{"formula": "clean (0001) facet of Ru", "case": "reaction HfCl4 → HfCl3* + Cl* at a full inhibitor layer of N,N-dimethylaniline (bound by PhNMe2 → C8H10N* + ½ H2; 1.9 per nm²), supercell area 1.57 nm², p_gas = 10 Pa", "xc": "transition-state theory on r2SCAN+rVV10", "remark": "not checked against measurements; from a constrained structure, not a true saddle; the inhibitors move aside, over an unknown barrier; the top may be a constrained point on the way into the layer; with estimated vibrations", "base-10 logarithm of the Arrhenius A factor for reaction from the adsorbed precursor state in s⁻¹ at 250 °C": 12.4}
{"formula": "OH-terminated amorphous SiO2 (4.1 OH nm⁻²)", "case": "bis(ethylcyclopentadienyl)ruthenium adsorbed on a full inhibitor layer of (dimethylamino)dimethyl(3,3,3-trifluoropropyl)silane (bound by SiMe2(C2H4CF3)(NMe2) + H* → SiC5H10F3* + C2H7N; 2.1 per nm²), 1.45 nm² supercell", "xc": "HSE06-D3(BJ)//r2SCAN+rVV10", "remark": "not checked against measurements; one patch of a glass that a learned potential made; the slab has a lower form", "adsorption energy for molecular (undissociated) adsorption, negative if favorable [eV]": -0.73}
{"formula": "clean (110) facet of W", "case": "reaction Si(OH)(OtBu)3 → Si(OH)(OtBu)2* + OtBu* (Si(OH)(OtBu)3 = tris(tert-butoxy)(hydroxy)silane) at a full inhibitor layer of aniline (bound by aniline → C6H6N* + ½ H2; 2.7 per nm²), supercell area 1.48 nm², p_gas = 10 Pa", "xc": "transition-state theory on rev-vdW-DF2//r2SCAN+rVV10", "remark": "not checked against measurements; from a constrained structure, not a true saddle; with estimated vibrations", "log10 of the rate constant from the adsorbed state in s⁻¹ at 250 °C": -46.0}
{"formula": "amorphous HfO2 at 6.7 OH per nm² with surface O-MoOF3* formed via O-H* + MoOF4 → O-MoOF3* + HF", "case": "H2 adsorbed, supercell area 1.19 nm², p_gas = 10 Pa", "xc": "transition-state theory on rev-vdW-DF2//r2SCAN+rVV10", "remark": "not checked against measurements; one patch of a glass that a learned potential made; the precursor's own reaction is doubtful", "log10 of the equilibrium fractional coverage by the intact molecule at 250 °C, ignoring reactions": -7.9}